Q: What does r²SCAN give for interstitial silver in HfVP3O12 (space group No. 148)?
A: The volume that one added Ag atom takes up is 2.8 Å³ and the change of the cell's net moment with one Ag atom added is 1 μB.

Q: What does r²SCAN give for RuIr8 (space group I4/mmm)?
A: The density is 21.41 g/cm³, the energy above competing phases is -5 meV/atom, the cohesive energy is 7.06 eV/atom and the states at Fermi level is 0.72 per eV per atom.

Task: estimate the HSE06 result for MgLa2O4 (space group No. 139).
Answer: volume 14.6 Å³/atom

Q: What does r2SCAN+rVV10 give for the Be4P2BrCl(103) surface (space group No. 121)?
A: The surface energy is 0.69 J/m2.

Q: What does G0W0@HSE06 give for HfAgCsTe3 (space group No. 63) (start: HSE06)?
A: The least direct gap by G0W0 from HSE06 is 0.63 eV and the excess of the least direct gap over the band gap by G0W0 from HSE06 is 0.00 eV.

Q: What does r2SCAN+rVV10 give for the Sn2HfMg2Se8(100) surface (space group No. 4)?
A: The surface energy is 0.38 J/m2.

Task: estimate the r²SCAN result for Sn2TiO4 (space group No. 135).
Answer: energy of formation -2.21 eV/atom

Task: estimate the r²SCAN result for HfBe2N2 (space group No. 194).
Answer: volume 8.4 Å³/atom

Q: What does r²SCAN give for the Zn3Cs3As2P(302) surface (space group No. 63)?
A: The surface energy is 0.34 J/m2.

Task: estimate the r2SCANh result for BeCd4S5 (space group No. 82).
Answer: energy of formation -0.90 eV/atom

Task: estimate the r²SCAN result for SrBaGe (space group No. 62).
Answer: shear modulus 16 GPa and Young's modulus 41 GPa

Task: estimate the HSEsol result for BiSr4Se2I (space group No. 139).
Answer: volume 34.2 Å³/atom